Formula & Symmetry & System & Method & Remark & Result \\
\hline
the reaction WI2* → WI* + I* on W(110) & - & - & rev-vdW-DF2 & this method missed its lab check; a bond is so stretched that an adsorbate may be little more than its pieces; the path may not begin at the reactant's pose & activation energy (E$_a$) relative to the adsorbed reactant state 0.42 eV \\
methyl-functionalized amorphous SiO$_2$ (model of SiOCH) with 2.8 Si-CH$_3$/nm² and 1.4 OH/nm² & - & reaction O-H* + HfCp(OMe)3 → O-Hf(C5H5)(OMe)2* + MeOH (HfCp(OMe)3 = (cyclopentadienyl)trimethoxohafnium), lateral cell area: 1.45 nm² & optB88-vdW//r2SCAN+rVV10 & not checked against measurements; one patch of a glass that a learned potential made; the slab may have a lower form & reaction energy to the adsorbed products, relative to the separated reactants -1.52 eV; reaction energy including product desorption, relative to the separated reactants -0.94 eV; desorption energy E$_{des}$ of the gas-phase product 0.58 eV \\
B (interstitial) at the CoSi$_2$(111)∥Ti(0001) coincidence interface (CoSi$_2$ termination: Si) & - & most favorable interstitial site, one solute per 0.86 nm² of interface, 7:12 coincidence of surface cells, twist angle 10.9°, in-plane strains of -2.2% and -2.2% in Ti & r2SCAN & not checked against measurements; an idealized interface, with no sites tried inside the Ti; the partner has distorted; the host has moments that may be an artifact; the interface was relaxed in a higher electronic state & interstitial segregation energy with respect to bulk CoSi$_2$ (negative if segregation is exothermic) -3.50 eV \\
an isolated pair of neutral F and Sb atoms & - & lowest electronic state found, classical scattering by the repulsive part of the potential, F striking Sb at rest, by laboratory energy & scalar-relativistic r2SCAN & not checked against measurements & S$_n$(E = 116 eV) 87.6 eV Å²; S$_n$(E = 347 eV) 158 eV Å²; S$_n$(E = 1156 eV) 259 eV Å²; S$_n$(E = 3468 eV) 360 eV Å² \\
adsorbed SiH$_3$(NiPr$_2$) on a bare monoclinic HfO$_2$ (-111) surface & - & molecular adsorption, coverage 0.76 nm⁻² & RPBE-D3//r2SCAN+rVV10 & not checked against measurements; at best metastable, as a reacted form is lower in r2SCAN+rVV10 & adsorption energy (negative if bound) -0.89 eV \\
F-doped silicon oxide (SiOF) with 7 at.% F (amorphous Si$_{36}$F$_8$O$_{68}$ model) & - & reaction Si-O + H2 → Si-H + H-O of one molecule with one Si-O bond, lowest of all such bonds tested & PBE0-D3(BJ) on r2SCAN+rVV10 geometries & barely checked against measurements; the glass is a bond-switching model; probably about 0.2 eV too low, to judge by coupled cluster on molecules & energy of the activated complex relative to the free gas and the bare glass 2.18 eV \\
BPSG dielectric containing three boron and two phosphorus atoms per 14 silicon atoms (represented by Si$_{28}$B$_6$P$_4$O$_{75}$) & - & reaction B-O + HCl → B-Cl + H-O of one molecule with one B-O bond, at one 1.37 Å bond of the attacked BO3 unit, selected for low transition-state energy, the leaving O bridging 1 B and 1 Si at an angle of 118° & r2SCAN+rVV10 & the glass is a bond-switching model; the attacked bond doesn't fully break & zero-point energy correction to the transition-state energy relative to the free gas and the empty glass 0.03 eV; ZPE correction to ΔE$_{rxn}$ (relative to the separated gas molecule and glass) 0.13 eV \\
isolated Li⁰–Xe⁰ atom pair & - & spin-polarized (unrestricted), lowest state found & scalar-relativistic Hartree-Fock & unlike r2SCAN's & twice the total spin projection (2S_z) at 0.125 Å 3 \\
reaction cyclo[C(CH2CH3)(O)CHCHCHCHCH]* → PhEt* + O* on Mo(321) & - & PhEt: ethylbenzene & harmonic transition-state theory on optB88-vdW//rev-vdW-DF2 & the same calculation in rev-vdW-DF2 missed its lab check on barriers & log10 of the forward rate coefficient in s⁻¹ at 200 °C 10.6; log10 of the forward rate coefficient in s⁻¹ at 300 °C 11.0; log10 of the forward rate coefficient in s⁻¹ at 400 °C 11.2; common logarithm of the rate constant of the back reaction in s⁻¹ per site, at 300 °C and unit coverages -2.9 \\
gaseous SnMe2(OMe) & - & name: methoxodimethyltin & ωB97M-V//ωB97X-D3(BJ) & - & ΔE$_{relax}$ (cation, neutral geometry → cation geometry) -1.02 eV; anion relaxation energy (E$_{relaxed}$ − E$_{neutral}$ geometry) -0.60 eV \\
low-density amorphous InGaZnO$_4$ (5.24 g/cm³) & - & Ga atom (bonded to 4 O at 1.80 to 1.90 Å) (the lower in coupling of 2 such), defect-free, melt-quenched sample 5 & LAK on r2SCAN geometries & such values missed their lab check; a learned potential made the glass & quadrupole interaction constant C_Q of the ⁷¹Ga nucleus -13.4 MHz \\
the gas-phase reaction SiI3CH2CHCH2 → SiI2CHCHCH2 + HI & - & - & rev-vdW-DF2//PBE0-D3(BJ) & not checked against measurements & Δ$_r$H(298 K) 252.3 kJ/mol \\
the gas-phase dissociation Mo(tBu)Cl5⁻ (rearranged) → Mo(tBu)Cl4⁻ + Cl & - & - & ωB97M-V//ωB97X-D3(BJ) & not checked against measurements; far from the other functionals; spin-contaminated; lacks the spin-orbit correction & fragmentation energy at 0 K 2.03 eV \\
step in which adsorbed N(CH$_3$)$_2$ and adsorbed N$_2$H$_4$ react to give adsorbed HN(CH$_3$)$_2$ and adsorbed NH$_2$NH on Hf/N-terminated HfN(100) & - & - & harmonic transition-state theory on RPBE//rev-vdW-DF2 & the program warned about an electronic state; a lower minimum lies just before the saddle & log10 of the forward rate constant in site⁻¹ s⁻¹ at 200 °C and unit coverages 13.0; log10 of the forward rate constant in site⁻¹ s⁻¹ at 300 °C and unit coverages 13.1; log10 of the forward rate constant in site⁻¹ s⁻¹ at 400 °C and unit coverages 13.0 \\
bare Cu(111) vs. the (0001) face of β-Si$_3$N$_4$ with 6.0 OH and 6.0 NH per nm² & - & initial uptake of HfCl4 after the inhibitor acetic acid (100 Pa; a layer with a one-molecule gap in each cell wherever it stays), precursor gas at 10 Pa & transition-state theory on rev-vdW-DF2//r2SCAN+rVV10 (no better than guessing on published processes) & this method missed its lab check on sticking probabilities; first steps on ideal surfaces, not a film's selectivity; the limits are for a further step that takes 1 s or no time; the slab has a lower form; this approach missed its lab check on selectivity; uptake on Cu(111) is rough; uptake on hydroxylated Si3N4 may be too low & lower end of the estimated range of log10 of the Cu(111) versus hydroxylated Si$_3$N$_4$ uptake-rate ratio at 150 °C 0.0; lower end of the estimated range of log10 of the Cu(111) versus hydroxylated Si$_3$N$_4$ uptake-rate ratio at 350 °C -3.3; upper limit of lg of the ratio of uptake rates, Cu(111) over hydroxylated Si$_3$N$_4$, at 150 °C 9.2; upper limit of lg of the ratio of uptake rates, Cu(111) over hydroxylated Si$_3$N$_4$, at 350 °C 7.7 \\
C & Fd-3m & Tc on C's site, in its lowest form at each charge & DD-r2SCAN & - & one third of the trace of the isotropic elastic dipole tensor, Tr(P)/3, in the +1 charge state with the Fermi energy at the valence-band edge (positive if the defect expands the lattice) 39.0 eV \\
CCHCHCCCHCC on the (211) surface of iridium & - & - & rev-vdW-DF2 & this method missed its lab check & E$_f$ (vs. CH$_4$(g), H$_2$(g)) 8.79 eV \\
cubic TiN (titanium nitride) & Fm-3m, #225 & isolated [100] wire in vacuum, 0.59 nm in diameter,, 12 atoms per unit cell, composition Ti$_6$N$_6$ & r2SCAN & - & Fermi-level DOS per atom 0.489 states/(eV atom) \\
crystalline ZnO & P63mc & etch reaction ZnO(s) + 2 HCl(g) + PMe3(g) → ZnCl2(PMe3)(g) + H2O(g) & rev-vdW-DF2//r2SCAN+rVV10 & only r2SCAN+rVV10 has a lab check's verdict & energy of the overall reaction per atom removed -1.10 eV \\
bare (110) face of NiAl & - & S atom (in OS; bonded to O, and to Ni and Al of the surface) of reacted SOCl2 (split into OS (on Al and Ni) and 2 × Cl (on Al and Ni)), 1.08 nm⁻² coverage & r2SCAN+rVV10 & other products may be lower & bond length d(S-O) 1.65 Å; S–Ni bond length to the surface 2.17 Å; S–Al bond length to the surface 2.35 Å; vertical distance above the highest heavy atom of the adsorbate-free surface 1.7 Å \\
gas-phase dissociation TaF4(NHtBu)⁻ → TaF4 + NHtBu⁻ & - & - & ωB97M-V//ωB97X-D3(BJ) & not checked against measurements & fragmentation energy at 0 K 4.19 eV \\
the gas-phase dissociative ionization e⁻ + ZrCl3(OCH2CF3) → ZrCl2(OCH2CF3) + Cl⁺ + 2 e⁻ & - & - & PBE0-D3(BJ)//ωB97X-D3(BJ) & not checked against measurements & 0 K thermochemical threshold energy 17.90 eV \\
cobalt at the Σ9 (114)[1-10] symmetric tilt grain boundary in fcc rhodium & - & substituting for Rh on the boundary plane, one solute atom per 1.23 nm² & r2SCAN & this method missed its lab check & dopant or impurity segregation energy, bulk Rh substitutional site as zero (negative if trapped) -0.15 eV \\
amorphous MgSiO3 & - & reaction Si-O + HF → Si-F + H-O of one molecule with one Si-O bond, at one 1.7 Å bond picked as typical, with the attacked Si bonded to 4 O, and the leaving O to 2 Si and 1 Mg at angles of 110° and 111° to the bond & PBE0-D3(BJ) on r2SCAN+rVV10 geometries & not checked against measurements; a learned potential made the glass; the search is unsure in glasses with a metal & ΔE(free molecule + empty glass → pre-reaction complex) 1.37 eV \\
amorphous In$_2$O$_3$ (a-In$_2$O$_3$) & - & O atom (bonded to 4 In; 3.22 Å from the defect) at an O vacancy (charge 0; the missing O was bonded to 3 In; nearest metals In at 1.5 Å, In at 1.8 Å, In at 3.0 Å, In at 3.6 Å and In at 3.7 Å) & HSE06 on r2SCAN geometries & such values missed their lab check; a learned potential made the glass & oxygen-17 quadrupolar coupling C_Q -1.94 MHz \\
In–O scission by 2 HF(aq) in the In(OH)$_2$(H$_2$O)-OIn(OH)$_2$(H$_2$O) cluster representing In$_2$O$_3$ & - & microsolvated by 3 additional waters, etchant at 1 mol L⁻¹ with its components already associated, alternative to the lowest-energy path found, new group first adds to the metal & LC-ωPBE-D3(BJ)/SMD//B3LYP-D4 & this method missed its lab check; the metal has fewer neighbors than in many solids, so may react far more easily than its film; the metal may hold too few waters; ωB97M-V's barriers on metals are below measured ones; forms with a further bridge, which can be much lower, were left out & Gibbs energy of activation at 25 °C taken as the largest increase from the reactants or any preceding minimum 39.1 kJ/mol \\
wurtzite aluminum nitride & - & point defect P$_{\mathrm{Al}}$, charge state -2, off-center P, free-carrier scattering neglected, defect concentration 1×10²⁰ cm⁻³, directionally averaged & HSE06 (partly with r2SCAN force constants) + T-matrix and Boltzmann transport & the same calculation in r2SCAN missed its lab check on dopants that give free carriers; the defect's scattering is probably a little low & lattice contribution to thermal conductivity at 300 K including boundary scattering with L$_b$ = 20 nm 24.3 W/(m K); lattice contribution to thermal conductivity at 300 K including boundary scattering with L$_b$ = 100 nm 43.7 W/(m K); lattice contribution to thermal conductivity at 300 K including boundary scattering with L$_b$ = 1000 nm 62.5 W/(m K) \\
cubic ordered In$_{0.75}$Al$_{0.25}$As & P-43m, #215 & point defect C$_{\mathrm{In}}$, chemically ordered alloy & r2SCAN+rVV10 & - & shortest C–As bond length, q = +1 2.09 Å; C off-site displacement, q = +1 0.03 Å; shortest C–As bond length, q = 0 2.13 Å; C off-site displacement, q = 0 0.01 Å \\
(2×1)-reconstructed Si(100) surface with each dimer atom capped by a single F & - & etch step (*Si)2(*SiF)SiF + H2O(g) → (*Si)2(*SiF)Si(OH) + HF(g) (H2O replacing F), periodic slab with a lateral area of 1.18 nm² & HSE06-D3(BJ)//r2SCAN+rVV10 with a ωB97M-V cluster correction & r2SCAN+rVV10 missed its lab check on barriers & energy barrier from the adsorbed reactants to the transition state 1.20 eV; ΔE‡ measured from the separated reactants 0.65 eV; backward activation energy E$_a$,b (adsorbed products as reference) 0.85 eV \\
gas-phase negative ion formation via e⁻ + MoH(CO)4 → Mo(CO)4 + H⁻ & - & - & ωB97M-V//ωB97X-D3(BJ) & not checked against measurements & 0 K thermochemical threshold energy 1.03 eV \\
the gas-phase ligand exchange SnCl4 + AlH(CH3)2 → SnHCl3 + Al(CH3)2Cl & - & - & ωB97X-D3(BJ) & - & internuclear separation of the reacting Sn–Cl bond in the first reactant 2.28 Å; Mayer bond order of the reacting Sn-Cl bond in the first reactant 1.04; q$_{Hirshfeld}$(Sn) in the first reactant 0.56 e; length of the reacting Al–H bond in the second reactant 1.59 Å; Al–H Mayer bond order in the second reactant (reacting bond) 0.94; net atomic charge of Al in the second reactant from Hirshfeld analysis 0.55 e \\
surface reaction RuCl2(CO)3_ads → RuCl2(CO)2_ads + CO_ads on Ru(0001) with a H precoverage of 9.8 × 10¹⁴ atoms/cm² & - & slab area 1.02 × 10⁻¹⁴ cm² per cell & harmonic transition-state theory on rev-vdW-DF2 & this method missed its lab check on clean surfaces' barriers; may be too fast, as any rise to the separated fragments isn't counted & log10 of the forward rate coefficient in s⁻¹ at 200 °C 11.2; log10 of the forward rate coefficient in s⁻¹ at 300 °C 11.5; log10 of the forward rate coefficient in s⁻¹ at 400 °C 11.6; log10(s$_r$) at 300 °C, with s$_r$ the reactive sticking coefficient without blocking by the layer 0.0 \\